Relaxed structures from a DFT study of interstitial C near the interface of nitrided SiO2 on the polar faces of 4H-SiC

They can include metastable forms and reference structures, such as a clean host or a free molecule. Learned potentials proposed many of the starting structures, and made any amorphous part.

A periodic cell (C84H3N13O62Si122, charge -1, net moment 1 μB), relaxed in r2SCAN:
284
Lattice="11.0972 0 0 -0.4268 11.089 0 -0.4669 -0.38 26.8402" pbc="T T T"
C 6.247 6.504 0.521
C 8.007 0.651 0.554
C 2.039 2.052 0.732
C 3.255 7.282 0.725
C 0.212 7.936 0.712
C 10.149 2.934 0.801
N 8.356 8.774 0.846
N 5.005 1.366 0.92
N 7.095 3.593 0.927
C 1.197 5.044 0.863
N 5.394 9.553 0.868
N 2.44 10.234 0.949
N 10.542 10.955 0.891
N 4.166 4.266 0.974
N 9.225 5.805 0.97
Si 9.739 1.125 1.317
Si 6.691 1.883 1.333
Si 5.827 4.784 1.338
Si 7.978 7.052 1.27
Si 5.015 7.833 1.263
Si 10.031 9.271 1.281
Si 7.091 9.982 1.262
Si 1.571 0.315 1.361
Si 3.757 2.575 1.378
Si 0.768 3.32 1.441
Si 8.779 4.108 1.419
Si 2.923 5.5 1.434
Si 1.979 8.54 1.371
Si 4.136 10.744 1.365
Si -0.179 6.234 1.466
C 9.681 1.12 3.217
C 6.707 1.846 3.224
C 5.85 4.831 3.235
C 7.937 7.036 3.191
C 4.972 7.763 3.183
C 1.976 8.49 3.25
C 10.108 9.223 3.196
C 7.12 10.014 3.184
C 1.57 0.367 3.251
C 3.708 2.578 3.265
C 0.741 3.322 3.304
C 8.823 4.073 3.284
C 2.866 5.55 3.297
C -0.139 6.272 3.311
C 4.135 10.721 3.25
Si 6.684 8.277 3.824
Si 8.828 10.473 3.838
Si 6.269 0.131 3.864
Si 3.282 0.854 3.89
Si 0.294 1.589 3.883
Si 8.4 2.341 3.868
Si 5.428 3.086 3.868
Si 2.449 3.816 3.913
Si 10.532 4.549 3.913
Si 7.546 5.32 3.88
Si 4.574 6.051 3.879
Si 1.573 6.774 3.9
Si 9.655 7.515 3.862
Si 3.698 8.995 3.859
Si 0.705 9.727 3.873
C 6.689 8.264 5.749
C 8.83 10.466 5.748
C 6.271 0.124 5.772
C 3.284 0.858 5.787
C 0.296 1.593 5.778
C 8.408 2.336 5.772
C 5.431 3.085 5.769
C 2.443 3.819 5.798
C 10.541 4.552 5.796
C 7.548 5.311 5.776
C 4.575 6.046 5.777
C 1.578 6.775 5.794
C 9.67 7.52 5.766
C 3.706 8.989 5.771
C 0.716 9.722 5.773
Si 1.575 0.355 6.394
Si 9.684 1.096 6.383
Si 6.702 1.848 6.398
Si 3.726 2.587 6.4
Si 0.73 3.321 6.401
Si 8.823 4.071 6.388
Si 5.847 4.811 6.403
Si 2.87 5.549 6.404
Si -0.142 6.29 6.393
Si 7.967 7.034 6.397
Si 4.99 7.767 6.4
Si 1.999 8.498 6.412
Si 10.105 9.24 6.396
Si 7.121 9.981 6.388
Si 4.136 10.715 6.404
C 1.577 0.352 8.28
C 9.681 1.091 8.27
C 6.698 1.85 8.297
C 3.728 2.591 8.287
C 0.729 3.325 8.288
C 8.818 4.076 8.27
C 5.84 4.809 8.302
C 2.871 5.551 8.29
C -0.143 6.297 8.279
C 7.972 7.031 8.301
C 4.985 7.764 8.303
C 1.998 8.498 8.317
C 10.109 9.244 8.3
C 7.118 9.979 8.293
C 4.133 10.713 8.308
Si -0.125 -0.12 8.927
Si 7.977 0.615 8.923
Si 4.991 1.353 8.932
Si 2.028 2.067 8.884
Si 10.085 2.826 8.86
Si 7.122 3.58 8.925
Si 4.137 4.315 8.942
Si 1.156 5.084 8.885
Si 9.259 5.793 8.922
Si 6.264 6.534 8.935
Si 0.283 8.009 8.944
Si 8.403 8.758 8.931
Si 5.412 9.481 8.939
Si 2.423 10.221 8.95
Si 3.281 7.268 8.95
C 10.079 2.825 10.714
C -0.117 -0.109 10.839
C 7.979 0.621 10.827
C 4.985 1.353 10.834
C 2.038 2.057 10.751
C 7.129 3.585 10.827
C 1.158 5.095 10.753
C 9.264 5.79 10.831
C 6.267 6.533 10.839
C 8.405 8.767 10.832
C 5.405 9.472 10.847
C 4.138 4.316 10.86
C 3.273 7.258 10.864
C 0.272 8.006 10.86
C 2.416 10.215 10.869
Si 0.725 3.323 11.154
Si 9.7 1.133 11.432
Si 6.692 1.86 11.44
Si 8.858 4.052 11.434
Si 7.982 7.036 11.435
Si 1.584 0.383 11.503
Si 3.697 2.587 11.465
Si 5.858 4.81 11.477
Si 2.836 5.531 11.495
Si -0.126 6.264 11.488
Si 4.978 7.741 11.493
Si 1.977 8.48 11.493
Si 10.11 9.268 11.474
Si 7.11 9.988 11.453
Si 4.132 10.713 11.466
C 0.731 3.315 12.882
C 9.719 1.159 13.334
C 6.676 1.873 13.314
C 7.992 7.046 13.306
C 7.103 9.999 13.346
C 3.683 2.598 13.382
C 8.895 4.039 13.357
C 5.899 4.821 13.4
C 2.821 5.491 13.447
C 4.963 7.711 13.423
C 1.96 8.47 13.387
C 10.106 9.299 13.391
C 4.129 10.699 13.365
C 1.587 0.404 13.504
C -0.133 6.239 13.451
Si 0.35 1.824 13.907
Si 8.4 2.348 13.921
Si 2.208 3.723 13.903
Si -0.382 4.369 13.903
Si 7.659 5.318 13.929
Si 3.676 8.97 13.941
Si 8.799 10.543 13.945
Si 6.247 0.15 13.953
Si 3.33 0.877 14.021
Si 5.416 3.118 13.997
Si 9.672 7.568 13.959
Si 6.694 8.253 13.974
Si 4.552 5.954 14.068
Si 1.558 6.715 14.103
Si 0.711 9.732 14.079
C 0.724 3.285 15.204
O 7.955 5.436 15.549
H 6.711 8.246 15.457
O 8.386 2.185 15.565
O 3.479 8.924 15.57
O 8.549 10.729 15.583
N 6.295 0.405 15.703
O 3.639 0.965 15.653
O 4.576 5.686 15.718
N 9.506 7.755 15.676
N 5.374 3.102 15.766
N 0.728 9.416 15.834
N 1.619 6.778 15.899
Si 7.921 0.748 16.191
Si 5.057 1.466 16.314
H 0.705 3.26 16.294
Si 2.124 8.423 16.309
Si 8.994 6.3 16.439
O 10.361 5.429 16.738
Si -0.634 8.763 16.705
Si 5.031 4.496 16.75
Si 0.598 6.256 17.233
O 6.157 5.145 17.742
O 7.923 0.866 17.77
O 8.251 6.751 17.774
O 0.011 7.689 17.755
O 2.574 8.408 17.842
O 9.721 9.674 17.824
O 4.92 1.542 17.94
O 3.931 3.953 17.861
Si 6.902 6.335 18.544
O 1.098 5.667 18.691
O 5.967 7.659 18.658
O 0.295 0.621 18.768
Si 3.979 2.602 18.771
O 2.492 1.986 18.889
Si 10.009 10.466 19.198
Si 7.627 0.388 19.273
O 6.045 10.328 19.32
Si 2.475 8.852 19.376
O 2.103 10.427 19.381
Si 1.725 0.738 19.525
Si 5.553 8.816 19.716
O 9.02 -0.212 19.789
O 7.46 5.843 19.972
O 3.966 8.762 19.985
O 7.404 1.745 20.117
Si 0.686 6.389 20.13
O 1.436 7.854 20.137
O 4.485 2.799 20.29
O 10.146 6.259 20.347
O -0.366 9.819 20.538
O 8.94 3.907 20.915
Si 8.766 5.539 20.885
O 1.408 0.898 21.119
O 6.267 8.397 21.098
Si 7.895 2.725 21.323
O 1.299 5.676 21.462
Si 5.089 2.724 21.791
O 6.52 3.488 21.75
Si 0.204 10.713 21.796
O 7.559 10.432 22.092
O 5.452 1.21 22.252
O 8.354 6.057 22.361
Si 6.577 9.208 22.444
O 8.547 1.821 22.508
O 10.497 0.106 22.694
O 1.25 9.967 22.784
O 4.101 3.365 22.884
Si 8.936 0.307 22.966
Si 1.409 5.838 23.07
O 5.223 9.814 23.076
Si 5.29 0.231 23.533
O 2.485 6.98 23.49
O 7.293 8.23 23.463
O 1.94 4.469 23.712
Si 7.707 6.703 23.686
O -0.017 6.166 23.751
O 3.73 0.255 23.863
Si 2.026 10.414 24.147
C 7.183 3.707 24.203
Si 3.319 3.818 24.233
O 6.432 5.944 24.316
O 8.654 -0.147 24.512
O 6.226 3.265 24.619
O 6.214 0.653 24.807
O 8.781 6.753 24.857
Si 2.999 7.6 24.893
O 2.519 9.12 24.943
O 1.518 0.219 25.095
O 2.786 2.586 25.147
O 4.221 4.869 25.09
Si 10.197 6.072 25.112
O 4.6 7.49 25.091
O 0.077 2.295 25.203
O 8.455 2.139 25.361
O 9.915 4.486 25.418
Si 7.685 0.688 25.533
Si 5.298 6.055 25.465
Si 1.514 1.722 25.706
Si 9.81 2.908 25.831
O 2.423 6.748 26.152
O -0.206 7.125 26.154
H 0.785 4.664 26.613

A periodic cell (C84H3N13O62Si122, charge -2), relaxed in r2SCAN:
284
Lattice="11.0972 0 0 -0.4268 11.089 0 -0.4669 -0.38 26.8402" pbc="T T T"
C 6.241 6.504 0.518
C 8.004 0.65 0.552
C 2.035 2.053 0.731
C 3.254 7.282 0.725
C 0.208 7.937 0.714
C 10.145 2.936 0.798
N 8.353 8.776 0.841
N 5 1.37 0.917
N 7.088 3.594 0.921
C 1.192 5.044 0.86
N 5.386 9.555 0.86
N 2.434 10.235 0.947
N 10.537 10.957 0.89
N 4.161 4.267 0.97
N 9.22 5.807 0.966
Si 9.733 1.13 1.319
Si 6.69 1.882 1.337
Si 5.822 4.785 1.335
Si 7.971 7.056 1.273
Si 5.014 7.836 1.266
Si 10.026 9.272 1.28
Si 7.084 9.982 1.262
Si 1.564 0.317 1.364
Si 3.751 2.577 1.379
Si 0.764 3.321 1.441
Si 8.774 4.105 1.422
Si 2.917 5.502 1.435
Si 1.976 8.539 1.373
Si 4.133 10.746 1.366
Si -0.184 6.233 1.468
C 1.566 0.368 3.249
C 9.676 1.12 3.217
C 6.703 1.848 3.224
C 5.847 4.833 3.232
C 7.932 7.037 3.188
C 4.968 7.764 3.184
C 1.972 8.491 3.25
C 10.103 9.222 3.193
C 7.116 10.015 3.183
C 4.132 10.721 3.249
C 3.704 2.578 3.263
C 0.736 3.322 3.303
C 8.819 4.074 3.284
C 2.861 5.55 3.297
C -0.143 6.273 3.311
Si 6.681 8.277 3.821
Si 8.825 10.473 3.838
Si 6.265 0.133 3.861
Si 3.28 0.853 3.89
Si 0.289 1.587 3.881
Si 8.396 2.341 3.863
Si 5.425 3.086 3.868
Si 2.445 3.817 3.911
Si 10.526 4.551 3.912
Si 7.544 5.32 3.88
Si 4.57 6.051 3.878
Si 1.569 6.775 3.896
Si 9.65 7.513 3.862
Si 3.693 8.995 3.858
Si 0.701 9.729 3.873
C 6.686 8.262 5.746
C 8.828 10.463 5.747
C 6.269 0.121 5.771
C 3.281 0.857 5.787
C 0.294 1.591 5.777
C 8.406 2.333 5.77
C 5.428 3.083 5.768
C 2.44 3.817 5.796
C 10.539 4.55 5.795
C 7.545 5.309 5.776
C 4.572 6.044 5.776
C 1.575 6.772 5.793
C 9.668 7.519 5.766
C 3.703 8.986 5.77
C 0.713 9.721 5.772
Si 1.571 0.354 6.395
Si 9.681 1.093 6.383
Si 6.7 1.846 6.397
Si 3.723 2.585 6.4
Si 0.727 3.319 6.399
Si 8.82 4.069 6.388
Si 5.844 4.809 6.403
Si 2.868 5.547 6.404
Si -0.145 6.288 6.393
Si 7.964 7.032 6.397
Si 4.989 7.765 6.398
Si 1.996 8.497 6.41
Si 10.102 9.239 6.396
Si 7.12 9.977 6.385
Si 4.133 10.713 6.403
C 1.573 0.352 8.281
C 9.678 1.091 8.27
C 6.694 1.85 8.296
C 3.723 2.59 8.288
C 0.725 3.325 8.287
C 8.815 4.075 8.27
C 5.836 4.808 8.303
C 2.868 5.55 8.291
C -0.146 6.295 8.28
C 7.968 7.03 8.302
C 4.982 7.763 8.301
C 1.993 8.498 8.316
C 10.105 9.244 8.301
C 7.115 9.978 8.291
C 4.129 10.712 8.307
Si -0.129 -0.12 8.929
Si 7.972 0.613 8.923
Si 4.987 1.352 8.932
Si 2.022 2.068 8.887
Si 10.083 2.826 8.862
Si 7.118 3.579 8.925
Si 4.133 4.314 8.944
Si 1.152 5.082 8.888
Si 9.255 5.792 8.922
Si 6.26 6.533 8.935
Si 0.28 8.008 8.944
Si 8.399 8.758 8.931
Si 5.409 9.481 8.94
Si 2.419 10.22 8.949
Si 3.278 7.269 8.951
C 10.077 2.827 10.718
C -0.122 -0.108 10.842
C 7.974 0.619 10.824
C 4.981 1.354 10.832
C 2.031 2.059 10.753
C 7.124 3.587 10.825
C 1.153 5.094 10.757
C 9.26 5.79 10.832
C 6.262 6.535 10.84
C 8.4 8.768 10.834
C 5.4 9.473 10.847
C 4.133 4.317 10.862
C 3.27 7.259 10.862
C 0.267 8.008 10.858
C 2.41 10.213 10.866
Si 0.721 3.323 11.163
Si 9.693 1.137 11.434
Si 6.69 1.86 11.438
Si 8.854 4.05 11.437
Si 7.979 7.036 11.436
Si 1.583 0.385 11.505
Si 3.69 2.584 11.467
Si 5.853 4.81 11.476
Si 2.829 5.533 11.498
Si -0.127 6.264 11.49
Si 4.972 7.743 11.492
Si 1.973 8.478 11.492
Si 10.107 9.268 11.473
Si 7.104 9.989 11.451
Si 4.125 10.713 11.466
C 0.728 3.31 12.893
C 9.713 1.157 13.335
C 6.67 1.872 13.314
C 7.989 7.044 13.308
C 7.1 9.997 13.347
C 3.679 2.596 13.382
C 8.891 4.038 13.36
C 5.895 4.818 13.4
C 2.818 5.49 13.448
C 4.96 7.708 13.424
C 1.955 8.469 13.389
C 10.103 9.298 13.394
C 4.126 10.696 13.366
C 1.586 0.403 13.502
C -0.137 6.237 13.451
Si 6.241 0.149 13.948
Si 0.345 1.815 13.92
Si 8.396 2.346 13.913
Si 2.208 3.722 13.915
Si -0.387 4.368 13.907
Si 7.655 5.316 13.928
Si 3.673 8.968 13.936
Si 8.797 10.542 13.946
Si 3.326 0.875 14.014
Si 5.41 3.115 13.993
Si 9.67 7.566 13.955
Si 6.691 8.251 13.972
Si 4.548 5.952 14.066
Si 1.554 6.713 14.094
Si 0.708 9.735 14.078
C 0.719 3.281 15.214
H 6.707 8.244 15.455
O 8.378 2.184 15.562
O 7.944 5.436 15.553
O 3.48 8.914 15.569
O 8.54 10.725 15.587
N 6.289 0.401 15.703
O 3.631 0.961 15.653
O 4.577 5.689 15.723
N 9.508 7.751 15.677
N 5.37 3.1 15.767
N 0.729 9.415 15.838
N 1.611 6.773 15.9
Si 7.914 0.748 16.184
Si 5.05 1.463 16.306
H 0.699 3.257 16.304
Si 2.122 8.416 16.303
Si 8.987 6.3 16.437
Si 5.027 4.494 16.745
Si -0.633 8.76 16.703
O 10.349 5.428 16.757
Si 0.592 6.254 17.232
O 6.149 5.141 17.748
O 7.918 0.868 17.767
O 8.239 6.758 17.769
O 0.008 7.689 17.761
O 2.575 8.4 17.84
O 9.723 9.673 17.824
O 4.913 1.537 17.936
O 3.927 3.952 17.861
Si 6.894 6.335 18.54
O 1.095 5.666 18.693
O 5.954 7.657 18.661
O 0.282 0.629 18.773
Si 3.974 2.599 18.765
O 2.485 1.986 18.885
Si 10.003 10.466 19.196
Si 7.62 0.387 19.265
O 6.037 10.329 19.316
Si 2.467 8.852 19.369
O 2.09 10.426 19.368
Si 1.718 0.739 19.52
Si 5.544 8.818 19.714
O 9.01 -0.218 19.785
O 7.455 5.847 19.97
O 3.956 8.77 19.986
O 7.399 1.743 20.113
Si 0.68 6.392 20.128
O 1.43 7.857 20.136
O 4.477 2.791 20.287
O 10.139 6.26 20.346
O -0.373 9.824 20.54
O 8.932 3.907 20.907
Si 8.76 5.539 20.882
O 1.411 0.897 21.117
O 6.259 8.402 21.096
Si 7.887 2.725 21.317
O 1.292 5.681 21.461
O 6.512 3.489 21.74
Si 5.082 2.721 21.787
Si 0.201 10.718 21.796
O 7.562 10.429 22.091
O 5.453 1.21 22.249
O 8.347 6.052 22.359
Si 6.576 9.208 22.444
O 8.538 1.822 22.503
O 10.494 0.119 22.689
O 1.244 9.969 22.783
O 4.093 3.362 22.878
Si 8.932 0.311 22.968
Si 1.404 5.842 23.07
O 5.225 9.816 23.076
Si 5.291 0.234 23.534
O 2.479 6.984 23.487
O 7.293 8.225 23.456
O 1.936 4.47 23.704
Si 7.704 6.697 23.687
O -0.022 6.167 23.751
O 3.728 0.257 23.852
Si 2.025 10.416 24.146
C 7.182 3.705 24.198
Si 3.313 3.818 24.23
O 6.429 5.941 24.316
O 8.65 -0.146 24.511
O 6.222 3.263 24.607
O 6.215 0.657 24.803
O 8.78 6.752 24.853
Si 2.999 7.599 24.892
O 2.524 9.122 24.934
O 1.517 0.221 25.091
O 2.777 2.584 25.138
O 4.217 4.869 25.08
Si 10.195 6.071 25.117
O 4.6 7.486 25.076
O 0.071 2.29 25.195
O 8.453 2.14 25.353
O 9.913 4.484 25.41
Si 7.685 0.689 25.54
Si 5.295 6.053 25.47
Si 1.507 1.722 25.71
Si 9.808 2.907 25.835
O 2.422 6.75 26.148
O -0.207 7.128 26.151
H 0.781 4.665 26.61

A periodic cell (C84H3N13O62Si122, charge -2), relaxed in r2SCAN:
284
Lattice="11.0972 0 0 -0.4268 11.089 0 -0.4669 -0.38 26.8402" pbc="T T T"
C 7.992 0.657 0.552
C 6.258 6.512 0.552
C 2.025 2.04 0.714
C 3.249 7.278 0.727
C 0.192 7.934 0.702
C 10.124 2.924 0.782
N 8.353 8.778 0.843
N 4.991 1.36 0.921
C 1.183 5.041 0.858
N 5.383 9.561 0.863
N 2.427 10.228 0.945
N 10.53 10.951 0.893
N 7.069 3.58 0.974
N 4.157 4.266 0.964
N 9.22 5.808 0.971
Si 5.035 7.822 1.236
Si 9.725 1.121 1.31
Si 6.67 1.878 1.339
Si 5.819 4.798 1.338
Si 7.951 7.053 1.274
Si 10.017 9.266 1.282
Si 7.08 9.973 1.252
Si 1.559 0.308 1.357
Si 3.746 2.576 1.362
Si 0.75 3.313 1.418
Si 8.761 4.116 1.392
Si 2.914 5.5 1.422
Si 1.971 8.532 1.358
Si 4.123 10.736 1.354
Si -0.195 6.236 1.46
C 1.559 0.365 3.25
C 9.669 1.119 3.213
C 6.696 1.839 3.231
C 5.835 4.83 3.244
C 7.939 7.035 3.203
C 4.955 7.764 3.179
C 1.96 8.491 3.245
C 10.095 9.224 3.201
C 7.108 10.01 3.181
C 4.122 10.718 3.247
C 3.695 2.577 3.257
C 0.726 3.32 3.289
C 8.813 4.072 3.273
C 2.856 5.547 3.292
C -0.144 6.272 3.309
Si 6.669 8.27 3.809
Si 8.813 10.473 3.834
Si 6.259 0.124 3.864
Si 3.272 0.854 3.884
Si 0.282 1.591 3.873
Si 8.391 2.34 3.864
Si 5.415 3.089 3.861
Si 2.435 3.817 3.901
Si 10.52 4.55 3.905
Si 7.537 5.323 3.876
Si 4.563 6.059 3.876
Si 1.566 6.774 3.895
Si 9.646 7.512 3.862
Si 3.687 8.988 3.852
Si 0.693 9.726 3.869
C 6.68 8.27 5.746
C 8.821 10.471 5.748
C 6.26 0.128 5.774
C 3.275 0.864 5.784
C 0.287 1.599 5.774
C 8.399 2.343 5.77
C 5.42 3.09 5.766
C 2.433 3.824 5.792
C 10.533 4.558 5.792
C 7.54 5.316 5.776
C 4.565 6.053 5.777
C 1.571 6.781 5.793
C 9.666 7.527 5.769
C 3.695 8.996 5.77
C 0.707 9.729 5.772
Si 1.566 0.361 6.389
Si 9.674 1.101 6.378
Si 6.692 1.853 6.394
Si 3.716 2.593 6.394
Si 0.72 3.327 6.394
Si 8.815 4.078 6.385
Si 5.838 4.817 6.397
Si 2.862 5.555 6.399
Si -0.149 6.297 6.391
Si 7.96 7.04 6.391
Si 4.981 7.774 6.394
Si 1.991 8.505 6.408
Si 10.098 9.246 6.394
Si 7.112 9.984 6.383
Si 4.125 10.719 6.401
C 1.57 0.358 8.278
C 9.674 1.097 8.268
C 6.69 1.856 8.295
C 3.72 2.596 8.284
C 0.721 3.331 8.284
C 8.811 4.082 8.27
C 5.833 4.814 8.301
C 2.864 5.555 8.289
C -0.15 6.301 8.279
C 7.965 7.037 8.3
C 4.978 7.77 8.3
C 1.989 8.504 8.317
C 10.102 9.251 8.301
C 7.111 9.985 8.291
C 4.125 10.719 8.308
Si -0.132 -0.113 8.925
Si 7.969 0.621 8.92
Si 4.984 1.359 8.929
Si 2.02 2.074 8.881
Si 10.079 2.832 8.857
Si 7.115 3.586 8.923
Si 4.13 4.32 8.939
Si 1.149 5.089 8.882
Si 9.251 5.798 8.919
Si 6.257 6.54 8.932
Si 3.274 7.273 8.946
Si 0.276 8.014 8.941
Si 8.395 8.764 8.928
Si 5.405 9.487 8.936
Si 2.416 10.227 8.947
C 2.031 2.064 10.749
C 10.074 2.831 10.714
C -0.123 -0.102 10.839
C 7.972 0.626 10.825
C 4.979 1.36 10.832
C 7.122 3.592 10.825
C 1.151 5.101 10.752
C 9.258 5.796 10.831
C 6.261 6.539 10.838
C 8.399 8.774 10.832
C 5.399 9.479 10.846
C 4.132 4.323 10.859
C 3.268 7.265 10.861
C 0.265 8.013 10.859
C 2.409 10.222 10.866
Si 0.719 3.33 11.155
Si 9.693 1.141 11.432
Si 6.687 1.867 11.438
Si 8.852 4.057 11.433
Si 7.977 7.043 11.434
Si 1.579 0.392 11.501
Si 3.691 2.593 11.464
Si 5.852 4.817 11.476
Si 2.829 5.538 11.493
Si -0.13 6.271 11.487
Si 4.973 7.747 11.49
Si 1.972 8.486 11.488
Si 10.105 9.276 11.472
Si 7.104 9.995 11.452
Si 4.126 10.721 11.463
C 0.727 3.324 12.884
C 9.714 1.168 13.335
C 6.672 1.881 13.314
C 7.991 7.055 13.305
C 7.1 10.007 13.347
C 3.68 2.606 13.38
C 8.892 4.048 13.356
C 5.897 4.829 13.401
C 2.817 5.5 13.443
C 4.96 7.718 13.421
C 1.958 8.481 13.382
C 10.104 9.311 13.391
C 4.128 10.709 13.363
C 1.586 0.414 13.501
C -0.135 6.249 13.45
Si 0.347 1.831 13.908
Si 8.396 2.356 13.92
Si 2.207 3.732 13.905
Si -0.385 4.379 13.904
Si 7.659 5.328 13.928
Si 3.675 8.98 13.933
Si 8.795 10.554 13.949
Si 6.245 0.16 13.955
Si 3.328 0.886 14.019
Si 5.412 3.125 13.996
Si 9.671 7.58 13.957
Si 6.691 8.26 13.972
Si 4.546 5.96 14.067
Si 1.558 6.728 14.096
Si 0.711 9.744 14.075
C 0.721 3.294 15.206
O 7.964 5.45 15.547
H 6.707 8.252 15.454
O 8.381 2.196 15.565
O 3.486 8.936 15.562
O 8.542 10.741 15.589
N 6.293 0.414 15.706
O 3.635 0.972 15.653
O 4.564 5.688 15.718
N 9.513 7.773 15.675
N 5.369 3.108 15.766
N 0.737 9.431 15.829
N 1.626 6.795 15.892
Si 7.917 0.763 16.201
Si 5.053 1.473 16.316
H 0.702 3.269 16.295
Si 2.132 8.439 16.305
Si 9.003 6.315 16.436
O 10.371 5.445 16.733
Si -0.623 8.781 16.704
Si 5.029 4.501 16.751
Si 0.61 6.27 17.225
O 6.164 5.163 17.719
O 0.021 7.703 17.749
O 7.92 0.893 17.781
O 8.26 6.767 17.768
O 2.591 8.433 17.835
O 9.754 9.709 17.822
O 4.926 1.54 17.941
O 3.953 3.953 17.88
Si 6.91 6.343 18.532
O 5.984 7.673 18.647
O 1.126 5.681 18.672
O 0.346 0.639 18.801
Si 4.035 2.613 18.812
O 2.549 2.007 18.995
Si 10.044 10.486 19.207
Si 7.648 0.413 19.293
O 6.073 10.342 19.323
Si 2.506 8.86 19.377
O 2.145 10.437 19.4
Si 1.767 0.743 19.582
Si 5.587 8.827 19.716
O 9.053 -0.181 19.785
O 7.462 5.824 19.949
O 3.998 8.761 19.981
Si 0.693 6.404 20.11
O 1.459 7.862 20.119
O 7.425 1.758 20.154
O 4.629 2.827 20.291
O 10.147 6.264 20.268
O -0.346 9.807 20.534
Si 8.788 5.535 20.844
O 8.959 3.905 20.891
O 6.327 8.405 21.08
O 1.433 0.859 21.173
Si 7.936 2.728 21.369
O 1.262 5.702 21.453
Si 5.146 2.716 21.836
Si 0.227 10.661 21.824
O 6.587 3.466 21.896
O 7.556 10.48 22.095
O 5.479 1.182 22.253
O 8.421 6.066 22.315
Si 6.624 9.211 22.439
O 8.653 1.836 22.518
O 10.518 0.036 22.722
O 4.043 3.313 22.831
O 1.263 9.887 22.795
Si 8.967 0.308 22.988
Si 1.366 5.815 23.072
O 5.242 9.77 23.052
O 7.415 8.252 23.42
Si 5.294 0.186 23.518
O 2.482 6.903 23.513
O 1.821 4.375 23.613
Si 7.668 6.673 23.608
O 3.727 0.217 23.814
O -0.056 6.188 23.751
O 6.294 5.958 23.992
Si 3.222 3.771 24.159
Si 2.064 10.336 24.152
O 8.666 -0.14 24.528
O 6.197 0.562 24.813
O 6.041 3.14 24.811
O 8.664 6.601 24.855
Si 3.072 7.502 24.906
O 2.642 9.057 24.908
O 4.021 4.899 24.973
O 1.544 0.133 25.108
O 2.71 2.535 25.088
Si 10.139 6.047 25.101
O 0.009 2.178 25.197
O 4.644 7.334 25.175
O 8.395 2.16 25.309
C 6.494 4.043 25.399
O 9.961 4.444 25.386
Si 5.377 5.81 25.395
Si 7.663 0.699 25.519
Si 1.474 1.656 25.68
Si 9.763 2.879 25.801
O -0.298 7.131 26.14
O 2.357 6.769 26.173
H 0.767 4.669 26.608
